Computed values

At the GGA-PBEsol level, InAu2Sb (Pmma) shows a computed energy gap of 0.00 eV.